Calculated properties

Within RPBE ΔSCF on r2SCAN+rVV10 geometries, a C atom (bonded to H and 2 C, and to 3 W of the surface) of intact adsorbed ZrCp(NMe2)3 on bare W(110) (coverage 0.88 per nm²) (remark: its lab check passed, but had no case like this; partly dissociated, with a bond stretched by over 18%) is found to have a BE(C 1s) relative to the Fermi edge with single-line experimental calibration of 284.71 eV.

Within optB88-vdW//rev-vdW-DF2, the reaction Si₃H₈* → SiH₃SiH₂* + SiH₃* on Si-terminated tetragonal MoSi₂(112) precovered with 4.0 N(CH₃)₂ per nm² (supercell area of 1.24 nm²) (remark: not checked against measurements; an adsorbed state may be short-lived) is found to have a ΔE_rxn (species adsorbed separately) of -0.31 eV.

the gas-phase ligand exchange PtH(MeCp)(CH3)2 + AlH3 → PtH2(MeCp)(CH3) + AlH2(CH3) was studied in r2SCAN-D4//ωB97X-D3(BJ) (remark: not checked against measurements), where its enthalpy change from reactants to products at 298 K equals -66.8 kJ mol⁻¹.

Within PBEsol, C diffusion along the coincidence interface of Ru(0001) with β-Si3N4(0001) (commensurate 25:3 interface supercell, rotated 30°, Si₃N₄ strained 2.6%/2.6%) (remark: the same calculation in r2SCAN missed its lab check; an idealized interface) is found to have a carbon interstitial migration energy in the [21̄1̄0] direction of 1.59 eV and a carbon interstitial migration energy in the [011̄0] direction of 1.59 eV.

Within r²SCAN, an O atom (bonded to 3 In and 1 Ga; 3.63 Å from the defect) at interstitial H (charge +1; as a hydroxyl; nearest metals Ga at 2.5 Å, In at 2.7 Å, Zn at 2.7 Å, Zn at 2.7 Å and Zn at 2.9 Å) in amorphous In-Ga-Zn oxide (In:Ga:Zn = 1:1:2) (remark: not checked against measurements; a learned potential made the glass; without the cell's charged background, about 0.2 eV higher per unit of positive charge; with the core hole its sign may differ) is found to have an initial-state O 1s core-level binding energy shift relative to the O average in the defect-free film of 0.20 eV and a change in the atom's initial-state O 1s binding energy on introducing the defect of 0.06 eV.

Within r²SCAN, Pt substituting for C in hexagonal V₂AlC [#194] is found to have a Pt site moment, m(Pt) of 0 μ_B, a defect relaxation volume of 22.2 Å³, a minimum Pt-V distance of 2.25 angstrom and a minimum Pt-Al distance of 2.68 angstrom.

An In atom (bonded to 6 O; 3.88 Å from the defect) at interstitial H (charge -1; as H on metal; nearest metals Ga at 1.5 Å, In at 2.0 Å, In at 2.8 Å, Ga at 3.1 Å and In at 3.5 Å) in amorphous In-Ga mixed oxide with a molar In-to-Ga ratio of 1:1 was studied in HSE06 on r2SCAN geometries (remark: such values missed their lab check, which had only other elements; a learned potential made the glass; usually not the lowest form at this charge), where its ¹¹⁵In nuclear quadrupole coupling constant (C_Q) equals 320 MHz.

Within RPBE//rev-vdW-DF2, the reaction Sc(N(CH3)2)3(g) + SiH3CH3(g) → ScSi(s) + 3 CH3NCH2(g) + 5/2 H2(g) + CH4(g) (remark: this method missed its lab check, putting depositions too far uphill) is found to have a ΔE_elec of reaction of 2.09 eV, a Gibbs free energy change at 200 °C for gaseous reactants and products each at 1 bar of -1.11 eV, a Gibbs free energy change at 300 °C for gaseous reactants and products each at 1 bar of -1.68 eV and a Gibbs free energy change at 400 °C for gaseous reactants and products each at 1 bar of -2.26 eV.

Within HSE06, a defect pair of B substituting for Mg and Ga substituting for Mg in rock-salt MgO (charge +1, spin 1/2, about Cs symmetry, nucleus: O with 1 B at 1.53 Å and 5 Mg at 2.09 to 2.39 Å, 1.53 Å from the atom with the most spin) (remark: this charge is never the stable one) is found to have an isotropic ¹⁷O HFCC of -64.3 MHz, an electron–nuclear dipolar coupling constant T for ¹⁷O (A∥ = A_iso + 2T) of -6.14 MHz, a ¹⁷O quadrupole coupling constant of -4.29 MHz, a nuclear quadrupole coupling asymmetry η of 0.07, a spin density integrated over the atom's Voronoi cell of 0.044 electrons and a s-orbital spin population in the atom's PAW sphere of 0.007 electrons.

A Hf atom (bonded to 3 N and 5 C, and to O of the surface) of intact adsorbed HfCp(NMe2)3 on bare Cu2O(111) (coverage 0.81 per nm²) was studied in PBEsol ΔSCF on r2SCAN+rVV10 geometries (remark: its lab check passed, but had no case like this; another termination may be more stable; the surface is metastable, as it has a lower form; partly dissociated, with a bond stretched by over 18%; its calibration, in a metal, may not carry over; less sure, as electrons probably drifted into a level that the hole pulls down; less sure for a transition metal in a compound), where its Hf 4f7/2 binding energy (referenced to the vacuum level of the adsorbate-free surface, calibrated to one measured line) equals 20.98 eV.

an intermediate in the gas-phase oxidative addition of N₂H₄ to NiCl₂ to give Ni(NH₂)₂Cl₂ (triplet PES, product bonds already made and reactant bonds still in place) was studied in r2SCAN-D4//ωB97X-D3(BJ) (remark: not checked against measurements), where its ΔH(298 K) relative to separated reactants equals -116.6 kJ mol⁻¹.

a single Ge adatom on the Rh(110) surface was studied in transition-state theory on r2SCAN+rVV10 with PBEsol's prefactor (remark: this method missed its lab check on barriers; the slab's magnetism may be an artefact), where its rate constant k_hop(25 °C) per path, second easiest direction equals 1.5e-08 s⁻¹, its rate constant k_hop(100 °C) per path, second easiest direction equals 0.00017 s⁻¹, its rate constant k_hop(250 °C) per path, second easiest direction equals 6.9 s⁻¹ and its rate constant k_hop(400 °C) per path, second easiest direction equals 2500 s⁻¹.

Within LAK on r2SCAN geometries, InGaZnO₄ in the R3m structure with 11.1% Re occupancy of the Zn positions (dopant density 1.4×10²¹ cm⁻³) (crystal with Ga and Zn in separate layers, ordered array of neutral dopants, lattice fixed at undoped r2SCAN, site symmetry 1, no SOC) (remark: not checked against measurements; another form is close in energy, and other methods may prefer it) is found to have a minority-channel Re d-level centroid in the conduction band, E − E_VBM of 4.70 eV, a bottom of the minority-spin rhenium d level in the conduction band above the valence band edge of 4.20 eV, a highest energy of the minority-spin Re d-like states in the conduction band above the top of the valence band of 5.27 eV, an electron filling of the minority-spin rhenium d level within the conduction band of 0.0 % and a Re projection of the minority-spin Re d-like band in the CB of 65 %.

Sb substituting for Ta in hexagonal TaSi₂ [#180] was studied in r²SCAN, where its net Bader charge of antimony equals 0.22 e, its Sb site moment, m(Sb) equals 0 μ_B, its defect relaxation volume equals 11.8 Å³, its minimum Sb-Si distance equals 2.69 angstrom and its minimum Sb-Ta distance equals 3.23 angstrom.

the intermediate in H₃PO₄-assisted hydrolysis of the Ge-Si bond of GeH₂(OH)-SiH₃, a SiGe cluster model, in aqueous solution (3 further explicit waters, etchant at 1 mol/L, direct path with no adduct; at this point: with the bond broken and a new group on the center) was studied in B3LYP-D4/C-PCM, where its Ge-Si bond distance (bond to the leaving group) equals 6.265 angstrom.

Within r²SCAN, interstitial Mo in amorphous Ta₃N₅ (charge state 0, averaged over the lowest-energy site in each cell) (remark: this method missed its lab check; a learned potential made the glass; charge or spin leaves the guest in some cells) is found to have a shortest Mo–X distance (X = any atom) of 2.02 angstrom.

Within harmonic transition-state theory on rev-vdW-DF2, CH₃CNC(CH₂)CH₂* → CH₂C(CH₂)NCCH₂* + H* on Co/Si-terminated CoSi₂(110) (remark: this method missed its lab check on barriers) is found to have a log10 of the reverse reaction rate per site in s⁻¹ at unit coverages and 300 °C of 9.1.

Within HSE06 on r2SCAN geometries, interstitial Co in amorphous Zr₂Al₂O₇ (q = +2, E_F = E_g/2 above the VBM, average of the lowest-energy sites of all cells) (remark: not checked against measurements; a learned potential made the glass) is found to have a solution energy relative to a free Co atom of -3.81 eV.

Within r2SCAN molecular dynamics, one impact of a neutral 15 eV Ar atom on amorphous Al₂O₃ bearing F, in a rearranged configuration (0° off-normal, 0 K slab, initial line of flight 1.32 Å from F (0.7 Å above z = 0) and 1.45 Å from Al (0.5 Å below), depth z positive into the slab from the outermost host atom) (remark: one trajectory, not a mean; a learned potential made the glass) is found to have a potential energy gain after 47 fs of 5.46 eV, a potential energy gain after 59.9 fs of 8.00 eV, a potential energy gain after 100.2 fs of 7.86 eV, a potential energy gain after 136.2 fs of 5.70 eV, a potential energy gain after 154.2 fs of 6.15 eV and a potential energy gain after 190.2 fs of 5.00 eV.

Mg on Si's site next to a vacancy of C in 4H-SiC [P63mc] (in its lowest form at each charge) was studied in HSE06 (remark: not checked against measurements), where its formation enthalpy change ΔH_f of the defect (q = +1, E_F = E_VBM) at -1.5% hydrostatic volumetric strain equals 85 meV, its formation enthalpy change ΔH_f of the defect (q = +1, E_F = E_VBM) at +1.5% hydrostatic volumetric strain equals -95 meV, its change in defect formation energy at -2% biaxial strain in the (001) plane for charge state +1, with the Fermi level at the VBM equals 154 meV, its change in defect formation energy at +2% biaxial strain in the (001) plane for charge state +1, with the Fermi level at the VBM equals -143 meV, its ΔE_form (-1% strain, uniaxial stress ∥ [100], q = +1, E_F at VBM, most stable orientation) equals 44 meV and its ΔE_form (+1% strain, uniaxial stress ∥ [100], q = +1, E_F at VBM, most stable orientation) equals -18 meV.

*IrF₆ → *IrF₅ + *F over Ir(100) was studied in rev-vdW-DF2 (remark: this method missed its lab check), where its transition-state energy relative to the adsorbed reactant equals 0.07 eV and its TS energy vs. gas-phase reactant equals -2.32 eV.

the TS of the ligand exchange CoCl₂(g) + SiH(CH₃)₃(g) → CoHCl(g) + SiCl(CH₃)₃(g) (2S+1 = 4) was studied in ωB97X-D3(BJ), where its d(Co–Cl) of the breaking bond equals 2.24 angstrom, its Co-Cl Mayer bond order (breaking bond) equals 0.65, its d(Si–H) of the breaking bond equals 1.77 angstrom, its Si-H Mayer bond order (breaking bond) equals 0.40, its forming Co–H bond length equals 1.63 angstrom and its Mayer bond order of the forming Co-H bond equals 0.55.

The band of the Si-O stretch of OH bonded to Si (mixed with the bend of OH bonded to Si; motion of the slab's own bonds; the higher in wavenumber of 2 such; one mode per cell) at the reacting site before the step O-H* + Hf(NEtMe)4 → O-Hf(NEtMe)3* + HNEtMe on amorphous SiO₂ with 4.1 OH/nm² (1.5 nm² surface cell) was studied in PBEsol (remark: not checked against measurements; one small patch, and a learned potential made the glass; rough, from few k-points), where its in-plane IR intensity per cell (x + y) equals 41 km/mol.

Within RPBE on r2SCAN geometries, Pt on W's site in amorphous W39Si23N38 (mean over sites) (remark: not checked against measurements; a learned potential made the glass) is found to have an E_sub with μ_Pt and μ_W set to the bulk elements of -0.24 eV.

The band of the twist of NH2 bonded to Ru and Si (mixed with the rock of CH3 bonded to C; 2 modes per cell) at the reacting site after the step Ru(dmbd)(CO)3 → Ru(dmbd)(CO)2* + CO (dmbd = 2,3-dimethylbutadiene) on β-Si₃N₄(0001) covered with NH₂ (6.0 nm⁻²) and NH (6.0 nm⁻²) (1.5 nm² surface cell) was studied in rev-vdW-DF2 (remark: such values missed their lab check in r2SCAN+rVV10; the product may have lower forms), where its intensity-weighted harmonic frequency ΣI_iω_i/ΣI_i equals 993 cm⁻¹.

A Ga atom (neighbours O at 1.93, 1.97, 1.98, 2.02 and 2.19 Å; H at 1.67 Å; nearest metal Ga at 2.81 Å; 1.67 Å from the defect) at interstitial H (charge -1; as H on metal; nearest metals Ga at 1.7 Å, Zn at 1.8 Å, Ga at 2.2 Å, Zn at 3.0 Å and Ga at 3.1 Å) in amorphous Ga-Zn mixed oxide with a molar Ga-to-Zn ratio of 2:1 was studied in LAK ΔSCF on r2SCAN geometries (remark: not checked against measurements; a learned potential made the glass; usually not the lowest form at this charge; without the cell's charged background, about 0.2 eV higher per unit of positive charge), where its Ga 2p XPS binding energy shift vs. the mean over Ga atoms in the defect-free film equals -0.98 eV.

Within PBEsol on HSE06 geometries, a defect pair of N substituting for As and S substituting for As in cubic GaAs (charge 0, spin 1/2, about Cs symmetry, nucleus: Ga with 1 S at 2.42 Å and 3 As at 2.44 to 2.45 Å, 4.46 Å from the atom with the most spin) (remark: this charge is never the stable one; probably depends on the cell's size; rough, as it's sensitive to the k-mesh; the isotropic part lacks core polarization) is found to have a gallium-69 contact hyperfine constant of 173 MHz and a b(⁶⁹Ga) (axial hf term, A∥ = a + 2b) of 4.33 MHz.

Within HSE06, the oxygen vacancy with an added fluorine atom near the interface of SiO₂ deposited on the polar faces of GaN (a-SiO₂/GaN(0001) Ga-face, interface 1, 0.7 Å into the a-SiO₂) (remark: one site in one model; not checked against measurements) is found to have an E_b,F (positive if bound) w.r.t. interstitial F 4.2 Å into amorphous SiO₂ at E_F = E_V(GaN) of 3.66 eV.

InSb:Ge (F-43m, N_Ge = 2.3×10²⁰ cm⁻³, 1.56% of Sb sites) (neutral dopant repeated periodically, cell clamped at the dopant-free r2SCAN+rVV10 lattice, SO coupling ignored) was studied in LAK on r2SCAN geometries (remark: the same calculation in HSE06 missed its lab check), where its increase in the optical gap ΔE_g,opt equals 0.247 eV, its optical m* for p-type carriers equals 0.374 m_e and its bare plasma frequency ω_p equals 0.912 eV.

A Ga atom (bonded to 4 O; 3.62 Å from the defect) at an O vacancy with one H 4.0 Å away (charge -1; as H on metal; the missing O was bonded to 2 In and 1 Ga; the metals nearest to the vacant site are Zn at 1.7 Å, In at 2.0 Å, In at 2.5 Å, Zn at 3.0 Å and Ga at 3.5 Å) in amorphous InGaZnO₄ quenched at 270 K/ps was studied in r²SCAN (remark: such values missed their lab check; a learned potential made the glass; it may ionize in a larger cell; metals trap two of the electrons, and in HSE06 such forms are almost never as stable as charge +1; the sign means little, as η is near 1), where its ⁷¹Ga C_Q equals -17.4 MHz and its asymmetry parameter of the nuclear quadrupole interaction equals 0.94.

Within r2SCAN-D4/SMD//B3LYP-D4 with no outer waters, the aqueous conversion of [Co(C3H4N2)2(OH)(H2O)3]⁺ (octahedral, quartet, ligand bound by 2 ring N, protonated at ring N ×2) to [Co(C3H3N2)(C3H4N2)(H2O)4]⁺ (octahedral, quartet, ligand bound by 2 ring N, protonated at ring N) (balanced by liquid water; ligand, in any protonation state: pyrazole) (remark: not checked against measurements) is found to have a ΔG°(25 °C) of -1.2 kJ mol⁻¹.

Within r2SCAN+rVV10, a loss peak (mostly the C-H stretch of CH3 bonded to N; the highest in wavenumber of 3 such) in the infrared difference spectrum (after less before, reacting groups only, field normal to the surface, 20 cm-1 line width) of the step NMe2* → MeN=CH2* + H* (earlier: NMe2 is adsorbed alone) on bare Ru(0001) (1.0 nm² cell) (remark: not checked against measurements; the product may have lower forms) is found to have an infrared (IR) absorption intensity lost per simulation cell, as for one line of the same height of 52 km/mol.